* Ni5 Pd1 Se8 in F4̄3m: r2SCAN meta-GGA formation energy -0.4 eV/atom
* Bi1 Sb4 Sc5 in Immm: DFT-LDA (remark: doubtful: it includes the strain energy of another functional's geometry) formation energy -1.0 eV/atom
* Al1 Mn1 Si1 in I4mm: HSE06 hybrid DFT (remark: doubtful: it includes the strain energy of another functional's geometry) formation energy 0.1 eV/atom
* Bi6 Ce1 La2 Sn3 in C2/m: r2SCAN meta-GGA formation energy -0.5 eV/atom
* C1 Cr1 Mo1 N1 in P3m1: PET-OMat-S (machine-learned potential) formation energy -0.2 eV/atom
* Co1 Rh5 Sc4 Sn4 in Pm: PET-OMat-S (machine-learned potential) formation energy -0.8 eV/atom
* Ag3 Ca2 Y4 in Amm2: rMS-RPBEl (remark: doubtful: it includes the strain energy of another functional's geometry) formation energy -0.1 eV/atom
* Ag5 Br2 F3 in C2/m: SevenNet-l3i5 (machine-learned potential) (remark: doubtful: it relaxed to a cell whose proportions differ from the given one's by over 8%) formation energy -0.8 eV/atom
* In2 S2 Se2 Zn1 in Cmm2: vdW-DF formation energy -0.7 eV/atom
* Se1 Te3 W2 in Pmc2₁: r²SCAN+rVV10 formation energy -0.2 eV/atom
* Ni1 S1 Se1 in R3̄m: MACE-MPA-0 (machine-learned potential) (remark: doubtful: it includes the strain energy of another functional's geometry) formation energy -0.2 eV/atom
* Rh2 Ta1 in Cmcm: HSE06 hybrid DFT (remark: doubtful: it includes the strain energy of another functional's geometry) formation energy -0.7 eV/atom
* Al1 N1 V2 in P6₃/mmc: HSE06 hybrid DFT (remark: doubtful: it includes the strain energy of another functional's geometry) formation energy -0.9 eV/atom
* ZrPt8 in I4/mmm: r2SCAN meta-GGA formation energy -0.5 eV/atom
* Hf1 Se8 V2 Zr1 in C2/m: rVV10 formation energy -0.9 eV/atom
* TaNiTe2 in Pmna, sheet, 1 layer: vdW-DF-C09 (remark: doubtful: it includes the strain energy of another functional's geometry) formation energy -0.2 eV/atom
* Ag1 As1 Li2 S4 in I4̄2m: DFT (PBEsol) formation energy -0.6 eV/atom
* hexagonal Ti₃Sn: BLYP (remark: doubtful: it includes the strain energy of another functional's geometry) formation energy -0.2 eV/atom
* In2AlGaSe4 in P1: DFT (PBEsol) formation energy -0.5 eV/atom
* Ti3Ir in Fm-3m: DFT (PBEsol) formation energy -0.5 eV/atom
* Ca1 Rb2 Se4 Zn2 in C2/m: r2SCAN meta-GGA formation energy -1.4 eV/atom
* Hf1 S1 Se3 Zr1 in Cm, isolated sheet, 1L nanosheet: mBEEF (remark: doubtful: it includes the strain energy of another functional's geometry) formation energy -1.5 eV/atom
* Cu6 Mg1 Sc5 in Immm: DFT (PBEsol) formation energy -0.2 eV/atom
* Cl4 Cs2 I2 Te1 in I4/mmm: r²SCAN+D3(BJ)-ATM formation energy -1.4 eV/atom
* Al1 Cu4 In1 S6 in Cm: r2SCAN meta-GGA formation energy -0.7 eV/atom
* Ga1 In1 O3 in Cmc2₁: rev-vdW-DF2 formation energy -1.8 eV/atom
* Hg3Zn3SeS3Te2 in Cm: PET-OMat-S (machine-learned potential) formation energy -0.4 eV/atom
* S6 Sn1 V2 in C2/m: rev-vdW-DF2 formation energy -0.8 eV/atom
* Sb2 Te5 in C2/m: r²SCAN+D3(BJ) formation energy 0.0 eV/atom
* Ag1 Pd4 Sn1 in C2/m: HSE06 hybrid DFT (remark: doubtful: it includes the strain energy of another functional's geometry) formation energy -0.4 eV/atom
* Ag2 I6 Te1 in P3̄1m: r²SCAN+D3(BJ) formation energy -0.4 eV/atom
* BaSnCuSe3 in P21/m: DFT (PBEsol) formation energy -0.9 eV/atom